formula  space group  system  functional  ionization potential [eV]
K2Cu(CO3)2  Fdd2  (010) surface, ending in O over O, half a plane of C and KO, from the bulk band edges  HSE  7.45